The (101) face of Ru₄NiAl₅ (space group P4/mmm) (11.7 Å thick film) was studied in r2SCAN meta-GGA, where its N(E) within ~0.2 eV of E_F equals 0.648 states/eV per atom.

Within HISS, the (100) face of Nb₂PdSi₂ (space group P4/mbm) (12.8 Å thick film) is found to have a N(E) within ~0.2 eV of E_F of 0.403 states/eV per atom.

A neutral Pt vacancy (V_{Pt}) (next to 3 Se and 3 Te) in a sheet of Pt₃Se₄Te₂ (27-site supercell, all Δμ = 0 relative to the elemental phases) was studied in DFT (PBEsol), where its E_form equals 2.66 eV.

Within HISS, In₃Ga₂P₄Sb (space group Cm) is found to have a calculated minimum direct band gap of 1.424 eV and a directionally averaged hole effective mass (harmonic mean) of 0.198 mₑ.

Within DD-r2SCANH, a neutral S vacancy (next to 2 Pb, 3 Rb and 1 Th) in Rb2ThPbS4 (space group P2/m) (32-atom cell) is found to have a calculated HOMO-LUMO gap of 1.582 eV.

Within DFT (PBEsol), V₂WFe₄Ga (space group Pmmm) is found to have a ν_VRH of 0.358, a longitudinal acoustic velocity (polycrystalline average) of 5.860 km/s, an isotropic aggregate V_S of 2.752 km/s and a Θ_D (elastic) of 404.4 K.

The (001) surface of LiO (space group Pnma) (12.3 Å film) was studied in HSE06 hybrid DFT, where its valence band maximum below the vacuum level equals 4.97 eV.

Within HSE06 hybrid DFT, K₂Ir₂Te₃Se (space group Cm) is found to have a calculated band-gap energy of 1.68 eV.

The (010) face of Nb₃W₃Mo₂ (space group Immm) (9.0 Å thick film) was studied in HSE12, where its work function Φ equals 4.71 eV.

Within HISS, 1T-PtS₂ is found to have a calculated largest spacing between adjacent energy levels near the Fermi level of 1.489 eV and a calculated HOMO-LUMO gap of 1.489 eV. Measurements on it find a band gap of 0.95 eV (layer-type structure).

The (110) face of Y₄AlSe₂ (space group Cmcm) (7.6 Å thick film) was studied in r2SCAN+SOC (remark: doubtful: it includes the strain energy of another functional's geometry), where its surface energy σ equals 1.08 J/m².

The (110) face of Ta₃NbC (space group C2/m) (9.4 Å thick film) was studied in HSE06 hybrid DFT (remark: doubtful: it includes the strain energy of another functional's geometry), where its surface energy σ equals 3.35 J/m².